Relaxed structures from a DFT study of Cu substituting for Si at the coincidence interface of tetragonal MoSi2(110) with Ta-terminated WC-type TaN(0001)

They can include metastable forms and reference structures, such as a clean host or a free molecule. Learned potentials proposed many of the starting structures, and made any amorphous part.

A periodic cell (CuMo24N27Si47Ta36), relaxed in r2SCAN with the first 30 atoms held:
135
Lattice="9.0347 0 0 4.4959 7.8367 0 -0.1181 0.2051 24.6637" pbc="T T T"
Si 6.396 1.415 0.064
Si 6.456 6.654 0.063
N 3.025 5.264 20.648
N 9.002 5.301 20.585
N 1.533 2.676 20.651
N 4.552 2.669 20.668
N 7.564 2.652 20.658
N 6.036 5.262 20.691
N 4.522 7.891 20.704
N 7.547 7.896 20.689
N 10.575 7.888 20.663
Ta 10.449 4.485 22.004
Ta 9.118 1.787 22.111
Ta 3.07 1.867 22.112
Ta 4.491 4.326 22.139
Ta 7.537 4.374 22.051
Ta 9.072 7.039 22.062
Ta 12.073 6.965 22.113
Ta 6.097 1.79 22.206
Ta 6.049 6.993 22.217
Si 8.618 5.545 24.273
Si 1.763 1.58 24.407
Si 4.114 2.877 24.397
Si 8.509 3.006 24.384
Si 4.082 5.661 24.409
Si 10.723 6.897 24.375
Mo 4.014 0.326 24.519
Mo 8.524 0.362 24.508
Mo 10.94 4.186 24.495
Mo 6.291 4.3 24.497
Si 9.83 3.395 2.035
Si 0.77 0.782 2.08
Si 5.268 0.762 2.147
Mo 3.039 2.076 2.082
Mo 7.564 2.103 2.087
Si 5.292 3.402 2.08
Si 3.031 4.69 2.059
Si 7.551 4.699 2.071
Mo 5.27 6.004 2.1
Mo 9.809 5.994 2.053
Si 7.561 7.32 2.15
Si 12.053 7.312 2.083
Mo 8.685 0.122 4.345
Mo 6.419 4.039 4.342
Mo 10.934 4.041 4.337
Si 8.688 5.345 4.343
Si 10.916 6.637 4.339
Mo 4.171 0.113 4.358
Si 1.92 1.439 4.351
Si 6.441 1.437 4.369
Si 4.143 2.725 4.353
Si 8.677 2.73 4.365
Si 4.162 5.349 4.375
Si 6.393 6.642 4.372
Si 0.777 0.763 6.625
Si 5.28 0.764 6.646
Mo 3.034 2.071 6.613
Mo 7.553 2.071 6.608
Si 5.295 3.381 6.612
Si 9.823 3.378 6.629
Si 3.012 4.669 6.629
Si 7.527 4.675 6.613
Mo 5.282 5.989 6.618
Mo 9.797 5.991 6.595
Si 7.54 7.308 6.646
Si 12.072 7.307 6.612
Si 8.698 5.35 8.826
Si 10.898 6.618 8.831
Mo 4.172 0.123 8.865
Mo 8.699 0.112 8.87
Si 6.416 1.404 8.903
Si 4.155 2.723 8.925
Si 8.672 2.705 8.904
Mo 6.413 4.004 8.863
Mo 10.924 4.028 8.866
Si 4.16 5.331 8.891
Si 1.918 1.417 8.964
Si 6.422 6.653 8.981
Si 7.536 4.844 10.88
Si 12.007 7.274 10.896
Mo 7.544 2.01 11.132
Mo 3.016 2.228 11.144
Mo 5.237 5.916 11.141
Mo 9.838 5.912 11.118
Si 0.863 0.634 11.236
Si 5.396 3.351 11.217
Si 9.712 3.379 11.22
Si 2.998 4.749 11.222
Si 5.171 0.628 11.269
Cu 7.538 7.341 11.412
Ta 7.537 4.463 13.382
Ta 12.073 7.081 13.421
Ta 6.023 1.845 13.503
Ta 9.083 1.854 13.498
Ta 4.456 4.414 13.484
Ta 10.627 4.409 13.51
Ta 3.057 1.711 13.637
Ta 5.999 7.067 13.552
Ta 9.096 7.053 13.57
N 7.556 2.676 14.917
N 6.027 5.301 14.922
N 9.067 5.3 14.932
N 1.532 2.684 14.976
N 4.547 2.689 14.985
N 3.037 5.294 14.956
N 4.524 7.924 14.96
N 7.538 7.863 15.04
N 10.562 7.926 14.962
Ta 7.547 4.421 16.335
Ta 3.04 1.798 16.411
Ta 6.054 1.813 16.379
Ta 9.061 1.813 16.374
Ta 4.54 4.421 16.372
Ta 10.56 4.42 16.365
Ta 6.034 7.024 16.398
Ta 9.049 7.026 16.391
Ta 12.063 7.038 16.36
N 1.527 2.672 17.813
N 4.551 2.674 17.827
N 7.551 2.674 17.802
N 3.033 5.294 17.799
N 6.04 5.287 17.81
N 9.044 5.282 17.789
N 4.526 7.895 17.818
N 7.531 7.893 17.835
N 10.561 7.904 17.812
Ta 9.066 1.797 19.244
Ta 7.54 4.413 19.214
Ta 10.552 4.414 19.213
Ta 9.042 7.029 19.231
Ta 12.062 7.02 19.243
Ta 3.038 1.798 19.261
Ta 6.058 1.796 19.26
Ta 4.537 4.412 19.251
Ta 6.033 7.023 19.276

A periodic cell (CuMo24N27Si47Ta36), relaxed in r2SCAN with the first 30 atoms held:
135
Lattice="9.0347 0 0 4.4959 7.8367 0 -0.1181 0.2051 24.6637" pbc="T T T"
Si 6.396 1.415 0.064
Si 6.456 6.654 0.063
N 3.025 5.264 20.648
N 9.002 5.301 20.585
N 1.533 2.676 20.651
N 4.552 2.669 20.668
N 7.564 2.652 20.658
N 6.036 5.262 20.691
N 4.522 7.891 20.704
N 7.547 7.896 20.689
N 10.575 7.888 20.663
Ta 10.449 4.485 22.004
Ta 9.118 1.787 22.111
Ta 3.07 1.867 22.112
Ta 4.491 4.326 22.139
Ta 7.537 4.374 22.051
Ta 9.072 7.039 22.062
Ta 12.073 6.965 22.113
Ta 6.097 1.79 22.206
Ta 6.049 6.993 22.217
Si 8.618 5.545 24.273
Si 1.763 1.58 24.407
Si 4.114 2.877 24.397
Si 8.509 3.006 24.384
Si 4.082 5.661 24.409
Si 10.723 6.897 24.375
Mo 4.014 0.326 24.519
Mo 8.524 0.362 24.508
Mo 10.94 4.186 24.495
Mo 6.291 4.3 24.497
Si 9.822 3.4 2.035
Si 0.761 0.787 2.08
Si 5.26 0.768 2.146
Mo 3.03 2.08 2.081
Mo 7.556 2.108 2.087
Si 5.284 3.406 2.079
Si 3.022 4.695 2.059
Si 7.542 4.703 2.073
Mo 5.262 6.009 2.099
Mo 9.801 5.999 2.054
Si 7.553 7.325 2.15
Si 12.044 7.317 2.083
Mo 8.669 0.133 4.344
Mo 6.403 4.049 4.342
Mo 10.919 4.051 4.337
Si 8.673 5.356 4.343
Si 10.901 6.648 4.341
Mo 4.157 0.125 4.357
Si 1.904 1.449 4.351
Si 6.426 1.447 4.369
Si 4.129 2.736 4.352
Si 8.66 2.739 4.37
Si 4.144 5.358 4.37
Si 6.377 6.652 4.373
Si 0.751 0.778 6.619
Si 5.261 0.78 6.647
Mo 3.011 2.087 6.611
Mo 7.53 2.082 6.614
Si 5.27 3.393 6.618
Si 9.803 3.396 6.626
Si 2.993 4.686 6.63
Si 7.503 4.688 6.611
Mo 5.259 6.006 6.61
Mo 9.774 6.008 6.593
Si 7.521 7.325 6.644
Si 12.047 7.321 6.617
Si 8.662 5.363 8.828
Si 10.857 6.638 8.836
Mo 4.12 0.128 8.856
Mo 8.675 0.115 8.88
Si 1.883 1.447 8.936
Si 4.124 2.735 8.946
Si 8.646 2.726 8.89
Mo 6.375 4.032 8.857
Mo 10.897 4.057 8.853
Si 4.134 5.347 8.907
Si 6.39 6.659 8.913
Si 6.37 1.421 8.965
Si 7.523 4.728 10.889
Si 11.864 7.381 10.894
Mo 7.574 2.086 11.133
Mo 2.903 2.258 11.136
Mo 9.748 5.904 11.131
Mo 5.304 5.95 11.14
Si 0.759 0.678 11.21
Si 5.345 3.267 11.221
Si 9.703 3.413 11.219
Si 2.987 4.816 11.225
Si 7.626 7.429 11.343
Cu 5.222 0.735 11.353
Ta 7.562 4.44 13.41
Ta 12.07 7.085 13.409
Ta 9.141 1.839 13.496
Ta 6.066 1.851 13.528
Ta 4.475 4.423 13.477
Ta 10.662 4.408 13.509
Ta 6.036 7.062 13.541
Ta 3.105 1.686 13.615
Ta 9.069 7.007 13.578
N 7.579 2.677 14.922
N 6.044 5.298 14.927
N 9.08 5.281 14.942
N 1.559 2.675 14.977
N 4.569 2.685 14.98
N 3.054 5.29 14.952
N 7.552 7.848 15.037
N 4.54 7.92 14.955
N 10.58 7.912 14.967
Ta 7.561 4.414 16.343
Ta 3.055 1.794 16.406
Ta 6.066 1.806 16.382
Ta 9.078 1.807 16.374
Ta 4.554 4.417 16.369
Ta 10.575 4.411 16.364
Ta 6.045 7.018 16.397
Ta 9.064 7.02 16.393
Ta 12.073 7.035 16.357
N 1.539 2.667 17.811
N 4.559 2.67 17.826
N 7.561 2.669 17.805
N 3.044 5.29 17.799
N 6.047 5.284 17.811
N 9.055 5.278 17.792
N 4.535 7.892 17.817
N 7.54 7.891 17.834
N 10.571 7.9 17.814
Ta 9.071 1.795 19.244
Ta 7.545 4.411 19.216
Ta 10.558 4.412 19.213
Ta 9.047 7.027 19.231
Ta 12.067 7.018 19.242
Ta 3.043 1.795 19.259
Ta 6.063 1.795 19.261
Ta 4.541 4.411 19.251
Ta 6.038 7.021 19.276

A periodic cell (CuMo24N27Si47Ta36), relaxed in r2SCAN with the first 30 atoms held:
135
Lattice="9.0347 0 0 4.4959 7.8367 0 -0.1181 0.2051 24.6637" pbc="T T T"
Si 6.396 1.415 0.064
Si 6.456 6.654 0.063
N 3.025 5.264 20.648
N 9.002 5.301 20.585
N 1.533 2.676 20.651
N 4.552 2.669 20.668
N 7.564 2.652 20.658
N 6.036 5.262 20.691
N 4.522 7.891 20.704
N 7.547 7.896 20.689
N 10.575 7.888 20.663
Ta 10.449 4.485 22.004
Ta 9.118 1.787 22.111
Ta 3.07 1.867 22.112
Ta 4.491 4.326 22.139
Ta 7.537 4.374 22.051
Ta 9.072 7.039 22.062
Ta 12.073 6.965 22.113
Ta 6.097 1.79 22.206
Ta 6.049 6.993 22.217
Si 8.618 5.545 24.273
Si 1.763 1.58 24.407
Si 4.114 2.877 24.397
Si 8.509 3.006 24.384
Si 4.082 5.661 24.409
Si 10.723 6.897 24.375
Mo 4.014 0.326 24.519
Mo 8.524 0.362 24.508
Mo 10.94 4.186 24.495
Mo 6.291 4.3 24.497
Si 9.834 3.399 2.037
Si 0.773 0.786 2.079
Si 5.271 0.766 2.147
Mo 3.042 2.08 2.082
Mo 7.567 2.107 2.086
Si 5.295 3.405 2.08
Si 3.033 4.694 2.058
Si 7.554 4.703 2.071
Mo 5.274 6.008 2.1
Mo 9.812 5.998 2.054
Si 12.056 7.315 2.084
Si 7.565 7.324 2.15
Mo 8.691 0.13 4.343
Mo 6.425 4.046 4.339
Mo 10.94 4.049 4.341
Si 8.696 5.353 4.345
Si 10.922 6.645 4.342
Mo 4.178 0.12 4.36
Si 1.926 1.447 4.352
Si 6.447 1.444 4.369
Si 4.15 2.734 4.352
Si 8.683 2.736 4.367
Si 4.166 5.356 4.373
Si 6.398 6.65 4.374
Si 0.788 0.776 6.627
Si 5.291 0.776 6.65
Mo 3.049 2.081 6.612
Mo 7.559 2.083 6.605
Si 5.301 3.39 6.611
Si 9.837 3.392 6.631
Si 3.025 4.683 6.642
Si 7.536 4.684 6.608
Mo 5.294 5.997 6.61
Mo 9.806 6.007 6.609
Si 7.555 7.322 6.642
Si 12.078 7.315 6.615
Mo 8.742 0.142 8.812
Mo 6.411 4.019 8.841
Si 8.7 5.358 8.834
Mo 4.169 0.134 8.925
Si 6.45 1.401 8.92
Si 4.16 2.734 8.927
Si 8.68 2.721 8.888
Mo 10.94 4.043 8.886
Si 4.165 5.365 8.926
Si 6.417 6.647 8.907
Si 10.912 6.636 8.866
Si 1.915 1.436 8.964
Si 7.558 4.681 10.882
Cu 12.027 7.211 10.889
Mo 7.551 2.082 11.129
Mo 3.027 2.212 11.146
Mo 9.691 5.901 11.134
Si 0.647 0.602 11.237
Si 5.424 0.571 11.238
Si 5.368 3.346 11.208
Si 9.754 3.367 11.214
Si 2.985 4.855 11.238
Mo 5.373 5.907 11.156
Si 7.558 7.362 11.313
Ta 7.539 4.443 13.402
Ta 12.051 7.054 13.402
Ta 6.002 1.831 13.496
Ta 9.092 1.845 13.497
Ta 4.45 4.412 13.482
Ta 10.63 4.411 13.514
Ta 3.051 1.683 13.637
Ta 6.013 7.05 13.553
Ta 9.063 7.04 13.562
N 7.551 2.671 14.911
N 6.024 5.293 14.924
N 9.059 5.29 14.932
N 1.536 2.675 14.979
N 4.534 2.68 14.983
N 3.033 5.287 14.959
N 7.534 7.847 15.047
N 4.517 7.909 14.955
N 10.559 7.914 14.96
Ta 7.544 4.411 16.339
Ta 3.036 1.793 16.413
Ta 6.049 1.805 16.375
Ta 9.058 1.805 16.372
Ta 4.536 4.414 16.371
Ta 10.558 4.413 16.366
Ta 6.029 7.017 16.401
Ta 9.048 7.018 16.392
Ta 12.058 7.033 16.351
N 1.525 2.668 17.813
N 4.548 2.669 17.827
N 7.549 2.668 17.801
N 3.031 5.29 17.799
N 6.036 5.282 17.81
N 9.042 5.278 17.79
N 4.522 7.891 17.817
N 7.529 7.888 17.836
N 10.56 7.899 17.811
Ta 9.064 1.795 19.244
Ta 7.539 4.41 19.215
Ta 10.551 4.412 19.213
Ta 9.041 7.027 19.231
Ta 12.061 7.018 19.242
Ta 3.037 1.795 19.261
Ta 6.057 1.794 19.259
Ta 4.536 4.41 19.252
Ta 6.032 7.02 19.277

A periodic cell (CuMo24N27Si47Ta36), relaxed in r2SCAN with the first 30 atoms held:
135
Lattice="9.0347 0 0 4.4959 7.8367 0 -0.1181 0.2051 24.6637" pbc="T T T"
Si 6.396 1.415 0.064
Si 6.456 6.654 0.063
N 3.025 5.264 20.648
N 9.002 5.301 20.585
N 1.533 2.676 20.651
N 4.552 2.669 20.668
N 7.564 2.652 20.658
N 6.036 5.262 20.691
N 4.522 7.891 20.704
N 7.547 7.896 20.689
N 10.575 7.888 20.663
Ta 10.449 4.485 22.004
Ta 9.118 1.787 22.111
Ta 3.07 1.867 22.112
Ta 4.491 4.326 22.139
Ta 7.537 4.374 22.051
Ta 9.072 7.039 22.062
Ta 12.073 6.965 22.113
Ta 6.097 1.79 22.206
Ta 6.049 6.993 22.217
Si 8.618 5.545 24.273
Si 1.763 1.58 24.407
Si 4.114 2.877 24.397
Si 8.509 3.006 24.384
Si 4.082 5.661 24.409
Si 10.723 6.897 24.375
Mo 4.014 0.326 24.519
Mo 8.524 0.362 24.508
Mo 10.94 4.186 24.495
Mo 6.291 4.3 24.497
Si 9.837 3.394 2.035
Si 0.776 0.782 2.079
Si 5.274 0.762 2.147
Mo 3.046 2.076 2.08
Mo 7.57 2.102 2.085
Si 5.299 3.401 2.079
Si 3.037 4.689 2.058
Si 7.558 4.699 2.07
Mo 5.277 6.004 2.099
Mo 9.816 5.994 2.051
Si 7.568 7.32 2.148
Si 12.06 7.311 2.082
Mo 8.698 0.123 4.341
Si 1.933 1.439 4.348
Mo 6.433 4.039 4.336
Mo 10.947 4.041 4.337
Si 8.702 5.345 4.343
Si 10.93 6.636 4.338
Mo 4.185 0.113 4.357
Si 6.456 1.437 4.367
Si 4.155 2.724 4.353
Si 8.691 2.73 4.364
Si 4.174 5.348 4.371
Si 6.406 6.642 4.371
Si 0.802 0.767 6.615
Si 5.297 0.76 6.638
Mo 3.057 2.069 6.613
Mo 7.57 2.072 6.603
Si 5.312 3.379 6.602
Si 9.844 3.377 6.636
Si 3.03 4.669 6.631
Si 7.548 4.674 6.603
Mo 5.303 5.987 6.608
Mo 9.814 5.993 6.594
Si 7.56 7.31 6.649
Si 12.088 7.302 6.613
Mo 8.707 0.099 8.814
Mo 6.435 4.014 8.836
Si 8.719 5.342 8.817
Si 10.93 6.619 8.848
Mo 4.186 0.103 8.912
Si 6.446 1.408 8.888
Si 4.179 2.722 8.906
Si 8.702 2.693 8.908
Mo 10.947 4.031 8.878
Si 4.186 5.325 8.894
Si 6.419 6.649 8.931
Si 1.918 1.415 9.036
Si 7.603 4.686 10.878
Si 12.157 7.315 10.905
Mo 7.539 2.05 11.128
Mo 3.165 2.216 11.135
Mo 9.798 5.94 11.118
Si 5.342 0.638 11.218
Si 9.8 3.255 11.229
Si 5.415 3.362 11.207
Si 3.016 4.779 11.222
Mo 5.344 5.885 11.151
Cu 0.807 0.682 11.336
Si 7.497 7.372 11.309
Ta 7.524 4.44 13.401
Ta 12.085 7.083 13.42
Ta 5.969 1.822 13.498
Ta 9.048 1.856 13.528
Ta 4.441 4.41 13.482
Ta 10.619 4.413 13.506
Ta 9.058 7.063 13.541
Ta 3.007 1.71 13.636
Ta 6.026 7.037 13.564
N 7.536 2.678 14.921
N 6.018 5.289 14.932
N 9.054 5.299 14.93
N 1.515 2.687 14.982
N 4.524 2.681 14.986
N 3.033 5.29 14.953
N 4.512 7.912 14.972
N 7.531 7.858 15.038
N 10.548 7.925 14.958
Ta 7.538 4.417 16.34
Ta 3.027 1.797 16.412
Ta 6.041 1.809 16.378
Ta 9.051 1.809 16.381
Ta 4.53 4.415 16.372
Ta 10.549 4.421 16.364
Ta 6.024 7.022 16.403
Ta 9.042 7.022 16.386
Ta 12.054 7.037 16.359
N 1.521 2.672 17.815
N 4.543 2.671 17.827
N 7.543 2.671 17.805
N 3.026 5.291 17.8
N 6.032 5.285 17.812
N 9.038 5.282 17.79
N 4.518 7.893 17.821
N 7.526 7.891 17.835
N 10.554 7.902 17.811
Ta 9.062 1.796 19.246
Ta 7.536 4.412 19.216
Ta 10.549 4.414 19.213
Ta 9.039 7.028 19.23
Ta 12.058 7.019 19.243
Ta 3.034 1.796 19.261
Ta 6.054 1.795 19.26
Ta 4.533 4.411 19.252
Ta 6.03 7.022 19.278

A periodic cell (CuMo24N27Si47Ta36), relaxed in r2SCAN with the first 30 atoms held:
135
Lattice="9.0347 0 0 4.4959 7.8367 0 -0.1181 0.2051 24.6637" pbc="T T T"
Si 6.396 1.415 0.064
Si 6.456 6.654 0.063
N 3.025 5.264 20.648
N 9.002 5.301 20.585
N 1.533 2.676 20.651
N 4.552 2.669 20.668
N 7.564 2.652 20.658
N 6.036 5.262 20.691
N 4.522 7.891 20.704
N 7.547 7.896 20.689
N 10.575 7.888 20.663
Ta 10.449 4.485 22.004
Ta 9.118 1.787 22.111
Ta 3.07 1.867 22.112
Ta 4.491 4.326 22.139
Ta 7.537 4.374 22.051
Ta 9.072 7.039 22.062
Ta 12.073 6.965 22.113
Ta 6.097 1.79 22.206
Ta 6.049 6.993 22.217
Si 8.618 5.545 24.273
Si 1.763 1.58 24.407
Si 4.114 2.877 24.397
Si 8.509 3.006 24.384
Si 4.082 5.661 24.409
Si 10.723 6.897 24.375
Mo 4.014 0.326 24.519
Mo 8.524 0.362 24.508
Mo 10.94 4.186 24.495
Mo 6.291 4.3 24.497
Si 9.849 3.371 2.035
Si 5.287 0.738 2.146
Si 0.787 0.76 2.079
Mo 3.058 2.053 2.08
Mo 7.582 2.08 2.086
Si 5.311 3.379 2.08
Si 3.049 4.666 2.056
Si 7.569 4.676 2.068
Mo 5.289 5.981 2.1
Mo 9.828 5.972 2.051
Si 7.581 7.296 2.147
Si 12.071 7.289 2.081
Mo 8.72 0.078 4.343
Si 1.955 1.395 4.35
Si 4.177 2.68 4.35
Mo 6.454 3.994 4.339
Mo 10.969 3.995 4.335
Si 8.725 5.299 4.34
Si 10.952 6.591 4.336
Mo 4.208 0.067 4.355
Si 6.48 1.393 4.371
Si 8.713 2.685 4.363
Si 4.194 5.302 4.37
Si 6.428 6.596 4.368
Si 0.828 0.7 6.621
Si 5.331 0.696 6.635
Mo 3.088 2.002 6.608
Mo 7.605 2.006 6.614
Si 5.346 3.315 6.605
Si 9.875 3.31 6.633
Si 3.064 4.602 6.636
Si 7.58 4.607 6.607
Mo 5.332 5.925 6.606
Mo 9.849 5.926 6.59
Si 7.595 7.244 6.636
Si 12.125 7.241 6.609
Si 8.771 5.255 8.818
Si 10.964 6.53 8.825
Si 6.498 1.323 8.889
Si 4.23 2.632 8.919
Mo 6.468 3.938 8.853
Mo 11.015 3.937 8.852
Si 4.217 5.24 8.896
Si 6.467 6.547 8.901
Mo 8.726 7.849 8.879
Mo 13.267 7.856 8.867
Si 1.981 1.343 8.965
Si 8.766 2.629 8.973
Si 7.755 4.476 10.865
Si 12.103 7.137 10.891
Mo 3.241 1.938 11.13
Mo 7.577 1.895 11.137
Mo 5.347 5.856 11.134
Mo 9.848 5.923 11.109
Si 5.408 0.569 11.203
Si 0.841 0.71 11.238
Si 5.463 3.3 11.221
Si 2.971 4.562 11.236
Si 7.601 7.111 11.23
Cu 9.875 3.224 11.381
Ta 7.524 4.458 13.376
Ta 12.074 7.1 13.422
Ta 5.948 1.833 13.493
Ta 9.017 1.839 13.546
Ta 4.462 4.43 13.485
Ta 6.011 7.085 13.521
Ta 9.024 7.15 13.515
Ta 10.578 4.494 13.553
Ta 2.943 1.865 13.662
N 7.517 2.706 14.919
N 6.002 5.337 14.918
N 9.041 5.342 14.925
N 1.474 2.735 15.021
N 4.515 2.721 14.99
N 3.016 5.327 14.961
N 4.504 7.937 14.97
N 7.511 7.924 15.004
N 10.526 7.955 14.956
Ta 7.525 4.449 16.333
Ta 3.01 1.834 16.419
Ta 6.029 1.837 16.376
Ta 9.033 1.839 16.39
Ta 4.52 4.449 16.374
Ta 10.534 4.454 16.381
Ta 6.014 7.053 16.39
Ta 9.026 7.058 16.374
Ta 12.041 7.063 16.361
N 1.509 2.691 17.824
N 4.536 2.693 17.828
N 7.532 2.693 17.805
N 3.019 5.313 17.805
N 6.025 5.308 17.808
N 9.025 5.307 17.788
N 4.511 7.912 17.82
N 7.517 7.911 17.829
N 10.544 7.921 17.807
Ta 9.057 1.806 19.249
Ta 7.531 4.424 19.214
Ta 10.543 4.426 19.218
Ta 9.033 7.039 19.227
Ta 12.054 7.03 19.243
Ta 3.03 1.807 19.263
Ta 6.05 1.806 19.26
Ta 4.53 4.423 19.252
Ta 6.026 7.033 19.274

A periodic cell (CuMo24N27Si47Ta36), relaxed in r2SCAN with the first 30 atoms held:
135
Lattice="9.0347 0 0 4.4959 7.8367 0 -0.1181 0.2051 24.6637" pbc="T T T"
Si 6.396 1.415 0.064
Si 6.456 6.654 0.063
N 3.025 5.264 20.648
N 9.002 5.301 20.585
N 1.533 2.676 20.651
N 4.552 2.669 20.668
N 7.564 2.652 20.658
N 6.036 5.262 20.691
N 4.522 7.891 20.704
N 7.547 7.896 20.689
N 10.575 7.888 20.663
Ta 10.449 4.485 22.004
Ta 9.118 1.787 22.111
Ta 3.07 1.867 22.112
Ta 4.491 4.326 22.139
Ta 7.537 4.374 22.051
Ta 9.072 7.039 22.062
Ta 12.073 6.965 22.113
Ta 6.097 1.79 22.206
Ta 6.049 6.993 22.217
Si 8.618 5.545 24.273
Si 1.763 1.58 24.407
Si 4.114 2.877 24.397
Si 8.509 3.006 24.384
Si 4.082 5.661 24.409
Si 10.723 6.897 24.375
Mo 4.014 0.326 24.519
Mo 8.524 0.362 24.508
Mo 10.94 4.186 24.495
Mo 6.291 4.3 24.497
Si 9.833 3.395 2.041
Mo 9.813 5.995 2.046
Si 0.772 0.783 2.087
Mo 3.043 2.076 2.073
Mo 7.568 2.103 2.083
Si 5.295 3.401 2.083
Si 3.035 4.691 2.062
Si 7.555 4.7 2.074
Mo 5.273 6.005 2.097
Si 12.056 7.312 2.087
Si 5.273 0.764 2.15
Si 7.565 7.32 2.153
Mo 8.693 0.124 4.345
Mo 6.423 4.039 4.333
Mo 10.943 4.039 4.331
Si 8.693 5.345 4.348
Si 10.928 6.641 4.345
Mo 4.177 0.119 4.353
Si 1.928 1.441 4.354
Si 6.448 1.436 4.379
Si 4.151 2.728 4.354
Si 8.683 2.731 4.368
Si 4.164 5.349 4.382
Si 6.399 6.642 4.375
Mo 9.784 5.982 6.542
Si 0.785 0.765 6.615
Mo 3.054 2.074 6.607
Mo 7.562 2.076 6.609
Si 5.304 3.382 6.611
Si 9.837 3.383 6.633
Si 7.548 4.68 6.614
Mo 5.297 5.989 6.612
Si 7.558 7.312 6.642
Si 5.301 0.743 6.665
Si 3.009 4.693 6.658
Si 12.062 7.296 6.688
Si 8.798 5.399 8.828
Cu 10.937 6.644 8.812
Mo 8.785 0.147 8.884
Mo 4.125 0.163 8.941
Si 6.459 1.335 8.891
Si 1.935 1.432 8.93
Si 4.182 2.734 8.921
Si 8.686 2.728 8.888
Mo 6.426 4.016 8.855
Mo 10.953 3.966 8.909
Si 4.12 5.385 8.893
Si 6.439 6.626 8.896
Si 11.981 7.227 10.787
Si 7.583 4.696 10.866
Mo 7.566 2.023 11.14
Si 0.79 0.682 11.216
Si 5.317 0.652 11.215
Mo 3.061 2.189 11.165
Si 5.405 3.363 11.205
Si 9.759 3.366 11.208
Si 3.002 4.764 11.213
Mo 5.33 5.939 11.15
Mo 9.744 5.924 11.188
Si 7.564 7.299 11.293
Ta 7.534 4.445 13.396
Ta 12.083 7.092 13.379
Ta 5.993 1.831 13.498
Ta 9.078 1.848 13.504
Ta 4.447 4.415 13.478
Ta 10.631 4.414 13.513
Ta 6.009 7.055 13.549
Ta 9.064 7.053 13.559
Ta 3.041 1.709 13.653
N 7.548 2.676 14.911
N 3.034 5.294 14.949
N 6.022 5.299 14.921
N 9.06 5.298 14.932
N 1.526 2.685 14.981
N 4.537 2.689 14.982
N 4.515 7.917 14.955
N 7.53 7.852 15.043
N 10.56 7.923 14.952
Ta 7.543 4.417 16.338
Ta 3.033 1.797 16.416
Ta 6.048 1.81 16.375
Ta 9.056 1.811 16.375
Ta 4.535 4.42 16.369
Ta 10.555 4.42 16.365
Ta 6.028 7.022 16.399
Ta 9.046 7.023 16.39
Ta 12.057 7.037 16.35
N 1.523 2.672 17.813
N 4.548 2.673 17.826
N 7.547 2.672 17.801
N 3.03 5.293 17.796
N 6.036 5.286 17.809
N 9.041 5.282 17.789
N 4.521 7.894 17.815
N 7.528 7.891 17.835
N 10.559 7.902 17.808
Ta 9.064 1.796 19.244
Ta 7.538 4.412 19.214
Ta 10.55 4.414 19.213
Ta 9.04 7.028 19.23
Ta 12.06 7.02 19.24
Ta 3.036 1.797 19.262
Ta 6.056 1.796 19.259
Ta 4.535 4.412 19.251
Ta 6.031 7.022 19.276
